In₆CdZn₂Y₃ (C2/m) / TM (remark: doubtful: it includes the strain energy of another functional's geometry) / energy of mixing from YZnIn2 and YCdIn2 in the P4/mmm structure 3.414 meV/atom